Calculated properties

| Crystal | Space group | Case | Theory | Remark | Result | experiment |
|---|---|---|---|---|---|---|
| monoclinic Al₃Ti₂Hf₄C₃ | C2/c, No. 15 | neutral vacant aluminum site (site 2 of 2), supercell size: 24 atoms | r2SCAN | - | density of states within about 0.4 eV of the Fermi level 0.441 states/eV per atom | - |
| trigonal AlAgS₂ | P3m1, No. 156 | tellurium incorporated on the sulfur sublattice (4-fold site), Te doping level: 5.56% | HSE06 | - | lattice constant a 3.554 Å; lattice constant c 6.915 Å; mean distance from the doped site to its 4 nearest neighbours 2.607 Å; change in volume per atom 2.813 % | - |
| hexagonal AlAg₂Ba | P6₃/mmc, No. 194 | (10-10) face, 11.9 Å thick layer | HSE06 | - | work function 2.77 eV | - |
| LiNbO3-type ZnGeO3 | R3c | In substituting for Zn, 1 in 8 | HSE06 | doubtful | substitution energy 1.95 eV | - |
| hexagonal AlNiSc | P-62m, No. 189 | - | MACE-MPA-0 (machine-learned potential) | - | formation energy -0.64 eV/atom | - |
| rhombohedral Bi₂Te₃ | R-3m, No. 166 | ruthenium incorporated on the bismuth sublattice, 1 in every 14 substituted | HSE06 | - | calculated widest gap near the Fermi level 0.662 eV; calculated gap between filled and empty levels 0.000 eV | undoped Bi2Te3 (R-3m): band gap 0.15 eV (300 K) |
| MgZnSiGeO6 | Cm | - | HSE06 | - | density 5.464 g/cm³; mean distance to the nearest neighbour 1.870 Å; lattice constant a 9.286 Å; lattice constant b 2.744 Å; lattice constant c 6.836 Å; β of the conventional cell 91.80 ° | - |
| orthorhombic Ga₂Mg₄Sr | Cmmm, No. 65 | (100) face, 9.0 Å thick layer | optB88-vdW | - | work function 3.52 eV | - |
| orthorhombic Mo₂W₃Nb₃ | Immm, No. 71 | (010) face, 9.0 Å thick layer | HSE12 | - | density of states within about 0.2 eV of the Fermi level 0.416 states/eV per atom | - |
| monoclinic Al₃Ga₈ | C2/m, No. 12 | (100) face, 12.8 Å thick layer | r2SCAN | doubtful | mean distance to the nearest neighbour 2.751 Å; shortest distance between two atoms 2.696 Å | - |
| monoclinic Ni₄Pd₃IrSi₈ | Cm, No. 8 | neutral interstitial carbon, 32-site supercell, all Δμ = 0 relative to the elemental phases | PBEsol | - | formation energy 2.57 eV | - |
| tetragonal B₂NP | P-4m2, No. 115 | (100) face, 7.2 Å thick layer | LDA | doubtful: it includes the strain energy of another functional's geometry | surface energy 1.69 J/m2 | - |
| tetragonal Zr₂HfCN₂ | I4/mmm, No. 139 | (100) face, 9.7 Å thick layer | LDA | - | density of states within about 0.2 eV of the Fermi level 0.373 states/eV per atom | - |
| V4InAlC2 | P-6m2 | (11-20) surface, 4.4 Å film | r2SCAN | - | density of states within about 0.2 eV of the Fermi level 0.401 states/eV per atom | - |
| tetragonal Cu₄RbSe₃ | P4/mmm, No. 123 | gold incorporated on the copper sublattice, 1 in every 16 substituted | r2SCAN+SOC | - | density of states within about 0.4 eV of the Fermi level 0.487 states/eV per atom | - |
| monoclinic Al₂Zr₂Hf₂C₅ | Cm, No. 8 | iron incorporated on the aluminum sublattice (4-fold site), 1 in every 6 substituted | HSE06 | doubtful: it includes the strain energy of another functional's geometry | substitution energy 2.98 eV | - |
| tetragonal AlFe₂W | P4/mmm, No. 123 | - | optB86b-vdW | - | density of states within about 0.2 eV of the Fermi level 0.952 states/eV per atom; mean Fermi velocity 2.645 10⁵ m/s | - |
| Bi3Sb2Te2 | C2/m | (100) surface, 21.6 Å film | PET-MAD-S 1.6 (machine-learned potential) | - | surface energy 0.13 J/m2 | - |
| tetragonal Ga₂Cu₂Eu | P4/nmm, No. 129 | - | r2SCAN | - | volume 17.9 Å³/atom | - |
| tetragonal CuSO₄ | P-42c, No. 112 | (101) face, 7.9 Å thick layer | PBEsol | - | largest spin moment on one atom 0.575 μB | - |
| FeRhNi2 | I4/mmm | - | PBEsol | - | elastic constant C12 203.0 GPa; elastic constant C13 175.9 GPa; elastic constant C33 337.5 GPa; elastic constant C44 141.6 GPa; largest spin moment on one atom 2.891 μB; Poisson's ratio (Hill average) 0.304 | - |
| Zn₉Hf₂Sc | - | (100)-oriented film, ca. 8 Å thick, in the ordered crystal's own setting | PBEsol | - | work function 4.15 eV | - |
| tetragonal Cs₅HBr₄ | I4/mmm, No. 139 | - | mBEEF | - | hole mass (harmonic mean over directions) 2.385 m_e | - |
| hexagonal InLaO₃ | P6₃/mmc, No. 194 | (10-10) face, 13.2 Å thick layer | r2SCAN | - | ionization potential 5.60 eV | - |